Computed values

When MoOI3 adsorbed on Mo/Si-terminated tetragonal MoSi2(110) is calculated with rev-vdW-DF2, the d(Mo–O) in the adsorbate is 1.82 Å.